DFT results

formula, symmetry, functional, excess enthalpy over a mechanical mixture of Cmcm SrCaCuN and Cmcm BaCaCuN [meV/atom]
BaSrCa2Cu2N2, Amm2, CAM-B3LYP, 2.191